Compound & Case & Method & Remark & Log10 of the net rate per site in s⁻¹, ignoring competing reactions (150 °C) & Log10 of the net rate per site in s⁻¹, ignoring competing reactions (250 °C) & Log10 of the net rate per site in s⁻¹, ignoring competing reactions (350 °C) \\
\hline
non-crystalline SiO₂ with 4.1 surface OH groups per square nanometer & reaction O-H* + Ta(NMe2)5 → O-Ta(NMe2)4* + HNMe2 (Ta(NMe2)5 = pentakis(dimethylamido)tantalum) at a full inhibitor layer of (dimethylamino)trimethylsilane (bound by SiMe3(NMe2) + H* → SiC3H9* + C2H7N; 2.8 per nm²), 1.45 nm² slab cell, gas phase at 10 Pa & transition-state theory on r²SCAN+rVV10 & not checked against measurements; a higher saddle may lie on the way; one patch of a glass that a learned potential made; the slab has a lower form; with estimated vibrations & -35.2 & -29.3 & -25.3 \\